Formula, Theory, Remark, Activation barrier from the adsorbed reactant [eV]
splitting of CHCHCC* into co-products CHCC* and CH* on the (10-15) face of ruthenium, optB88-vdW//rev-vdW-DF2, the same calculation in rev-vdW-DF2 missed its lab check, 1.02